Br₄Fr₂IP in I4mm, #107; hybrid DFT (HSE06); density: 4.366 g/cm^3; average nearest-neighbor distance ⟨d_NN⟩: 2.884 Å; unit-cell edge length a: 8.345 Å; c: 10.09 Å; mean Br NN distance: 2.580 Å; mean I NN distance: 2.479 Å
As₂Ga₃Sb in P3m1, #156; DFT-PBEsol; single-crystal elastic constant C44: 33.00 GPa; Hill-averaged Poisson ratio: 0.257; estimated Vickers hardness (empirical correlation): 5.368 GPa; longitudinal acoustic velocity (polycrystalline average): 4.487 km/s; polycrystalline transverse sound velocity: 2.567 km/s; θ_D from elastic constants: 291.7 K
GeLaPRu₂ in I4mm, #107; SevenNet-0 (machine-learned potential); volume per atom: 18.6 Å³ per atom
Sr4ZnIn in P4/mmm, +1.2% uniaxial strain along [001]; SevenNet-0 (machine-learned potential); lowest ω_opt(Γ) (< 0 if imaginary): 13.98 cm⁻¹
B₂EuIr₃ in P6/mmm, #191; DFT-PBEsol; DOS within ~0.2 eV of E_F: 1.098 states/eV per atom; spin polarisation in the vicinity of the Fermi level: 79.35 %; Voigt–Reuss–Hill shear modulus: 137.2 GPa; Hill Young's modulus E_H: 348.1 GPa; single-crystal elastic constant C11: 426.4 GPa; single-crystal elastic constant C12: 152.4 GPa
AgCu₂Sn₄ in R-3m, #166; SevenNet-0 (machine-learned potential); volume per atom: 22.0 Å³ per atom
Au2AgAl in R-3m; hybrid DFT (HSE06); volume per atom: 17.1 Å³ per atom
AuBaIn₃ in I4mm, #107, -2% (110) biaxial strain; hybrid DFT (HSE06); calculated band-gap energy: 0.00 eV
Cs₄Li₄PoTe₃ in I4mm, #107; vdW-DF-C09; volume per atom: 34.5 Å³ per atom
Ag₂RuW in Cmcm, #63; DFT (r2SCAN); DOS within ~0.2 eV of E_F: 0.534 states/eV per atom
Hf2ZnN in P63/mmc; DFT (r2SCAN) (remark: without LO-TO splitting); highest optical phonon frequency at Γ: 542 cm⁻¹
NiV₂ in Fmmm, #69; PET-OMat-S (machine-learned potential) (remark: without LO-TO splitting); highest optical phonon frequency at Γ: 281 cm⁻¹
rhombohedral graphite (C) in R-3m, #166, +3.38% [1-100]/[11-20] shear strain; rVV10 (remark: without LO-TO splitting); highest optical phonon frequency at Γ: 1565 cm⁻¹ [observed: unstrained C (diamond, Fd-3m): highest zone-centre phonon 1332 cm⁻¹ (single crystal, T2g, Raman)]
ordered Mg₀.₇₅Zn₀.₂₅O in P-6m2, #187; r²SCANh; calculated min. direct gap: 4.231 eV
Ti4AuGaC2 in P-6m2; MS2 (remark: doubtful: the average over energy may be far from the value at the Fermi level itself, and can even change the other way); DOS within ~0.2 eV of E_F: 0.602 states/eV per atom
NiSe₄Te in P-1, #2, at the lattice parameters of PtTeSe₄; rVV10; lowest ω_opt(Γ) (< 0 if imaginary): 60.04 cm⁻¹
AsGeMgP in I2₁2₁2₁, #24; vdW-DF2; formation energy: -0.38 eV per atom
CoTe5 in P2/m, at 1 GPa; BEEF-vdW; volume per atom: 29.1 Å³ per atom
Mg₄PbPt₂SnSr₂ in Amm2, #38; AM05 (remark: doubtful: it includes the strain energy of another functional's geometry); formation energy referenced to the I4mm phases of SrMg₂PtSn and SrMg₂PtPb: 2.806 meV per atom
Ge₂HfNbTa₂ in Cmcm, #63; BEEF-vdW; DOS within ~0.4 eV of E_F: 0.485 states/eV per atom
CSi₂Sn₃ in Imm2, #44; DFT (r2SCAN) (remark: without LO-TO splitting); highest optical phonon frequency at Γ: 880 cm⁻¹
SeTe₂ in R3m, #160, (0001) biaxial strain, ε_∥ = +2.4%, ε_⊥ = 0; DFT (LDA); calculated band-gap energy: 0.21 eV
Al₃AsSb₂ in P3m1, #156, -0.8% (0001) biaxial strain; DFT-PBEsol (remark: without LO-TO splitting); highest optical phonon frequency at Γ: 357 cm⁻¹
GeS₂ in I-42d, #122, +1.2% [110] uniaxial strain; DFT (r2SCAN); mean strain normal to the load axis: -0.291 %